Computed values

## free-standing 2H-MoTe2 monolayer with an adsorbed Ni atom
HSE06 results
most stable charge with Fermi level in mid gap: 0.00 e
highest stable charge: 1 e
lowest stable charge: 0.00 e

## substitutional NO on the Se site in a freestanding 2H-WSe2 monolayer
HSE06 results
remark: a charge is only barely stable
most stable charge with Fermi level in mid gap: 0.00 e
highest stable charge: 1 e
lowest stable charge: -1 e

## complex of two neighboring N_S defects, one in each S plane, in free-standing single-layer 2H-MoS2
rev-vdW-DF2 results
most stable charge with Fermi level in mid gap: 0.00 e

## isolated Pd adatom on an unsupported 1T-PtSe2 monolayer
rev-vdW-DF2 results
most stable charge with Fermi level in mid gap: 0.00 e

## Ni on W's site in free-standing monolayer 2H-WS2
r²SCAN+rVV10 results
most stable charge with Fermi level in mid gap: 0.00 e

## Ti on Mo's site in free-standing monolayer 2H-MoSe2
rev-vdW-DF2 results
most stable charge with Fermi level in mid gap: -1 e

## O2 group replacing one S atom in a suspended 1T-HfS2 monolayer
HSE06 results
remark: a charge is only barely stable
most stable charge with Fermi level in mid gap: 0.00 e
highest stable charge: 2 e
lowest stable charge: -2 e

## Bi on Se's site in free-standing monolayer InSe
r²SCAN+rVV10 results
most stable charge with Fermi level in mid gap: -1 e